DFT results

Task: estimate the HSE06 result for a (100)-oriented Sr2IrO3 surface (Immm) (film thickness 7.3 Å).
Answer: density of states within about 0.2 eV of the Fermi level 0.272 states/eV per atom

Q: What does HSE06 give for a (100)-oriented Pd3Sn surface (I4/mmm) (film thickness 6.1 Å)?
A: The density of states within about 0.2 eV of the Fermi level is 0.251 states/eV per atom.